Computed values

[GFN1-xTB (tight binding)] Pb3CdSeTe3 in Cm, no. 8, +3% (001) biaxial strain, out-of-plane dimension fixed: strain energy = 24.76 meV per atom, average in-plane stress (tensile positive) = 4.122 GPa
[AM05] RbCuWO4 in I-4, no. 82, under biaxial strain of +3% in the (001) plane: strain energy = 3.120 meV per atom, average in-plane stress (tensile positive) = 0.951 GPa
[PET-MAD-S 1.6 (machine-learned potential)] SrPd4O8 in R-3m, no. 166, under biaxial strain of -3% in the (0001) plane: strain energy = 22.64 meV per atom, average in-plane stress (tensile positive) = -8.416 GPa
[PBEsol] SrMg6Al2 in P4/mmm, -0.75% biaxial strain in the (001) plane: strain energy = 0.522 meV per atom, average in-plane stress (tensile positive) = -0.418 GPa
[MACE-MPA-0 (machine-learned potential)] Ta4AlW5 in P4/mmm, +2.4% biaxial strain in the (100) plane, other dimensions held: strain energy = 33.43 meV per atom, average in-plane stress (tensile positive) = 12.57 GPa
[GFN1-xTB (tight binding)] Nb7Mo in P4/mmm, no. 123, under biaxial strain of +0.75% in the (110) plane: strain energy = 1.211 meV per atom, average in-plane stress (tensile positive) = 1.224 GPa
[EAM (force field)] C15 Au2Pb, under biaxial strain of -1.5% in the (001) plane: strain energy = 2.834 meV per atom, average in-plane stress (tensile positive) = -1.459 GPa
[PBEsol] Ni3ZnO7 in R-3, no. 148, +2% (0001) biaxial strain, out-of-plane dimension fixed: strain energy = 9.368 meV per atom, average in-plane stress (tensile positive) = 7.644 GPa
[PET-OMAD-S (machine-learned potential)] Nb2SiC in P63/mmc, no. 194, under biaxial strain of +1% in the (0001) plane: strain energy = 2.172 meV per atom, average in-plane stress (tensile positive) = 2.566 GPa
[PBEsol] Co4Ga in I4/m, no. 87, -3.6% (001) biaxial strain, out-of-plane dimension fixed: strain energy = 46.14 meV per atom, average in-plane stress (tensile positive) = -20.48 GPa
[r2SCAN] V3Ru2 in P4/mmm, no. 123, under biaxial strain of -1% in the (110) plane (remark: doubtful): strain energy = 3.566 meV per atom
[PET-OMat-S (machine-learned potential)] Ge5Si3C6 in Cm, +2% biaxial strain in the (001) plane, other dimensions held: strain energy = 10.97 meV per atom, average in-plane stress (tensile positive) = 6.473 GPa
[PET-OMat-S+D3(BJ) (machine-learned potential)] RbK2Cu3P2 in R-3m, no. 166, +2.25% [11-20] uniaxial strain: strain energy = 1.191 meV per atom, stress along the uniaxial loading direction (positive for tension) = 0.723 GPa
[MACE-MPA-0 (machine-learned potential)] alpha-molybdenum monoboride, -4.5% [001] uniaxial strain: strain energy = 27.72 meV per atom, stress along the uniaxial loading direction (positive for tension) = -19.34 GPa
[PBEsol] TaRu2In in Fm-3m, no. 225, strained +6.75% in shear between [110] and [001]: strain energy = 27.85 meV per atom, tangential stress = 8.547 GPa
[GFN1-xTB (tight binding)] InBi4Se7 in P-3m1, no. 164, under biaxial strain of +2% in the (0001) plane: strain energy = 3.829 meV per atom, average in-plane stress (tensile positive) = 1.327 GPa